AlNi3Ti2 (space group P4/mmm) by PBEsol+SOC -> density of states within about 0.2 eV of the Fermi level 1.076 states/eV per atom
Ca2Cl6CsNa (space group R3) by LMBJ (remark: doubtful) -> hole mass (harmonic mean over directions) 3.539 m_e
CrSe6Ti5 (space group P-31m) by DFT (PBEsol) -> bulk modulus 96 GPa
AlBP2 (space group P3m1), ε_[1-100] = +1.5%, uniaxial by DFT (r2SCAN) -> mean transverse strain -0.243 %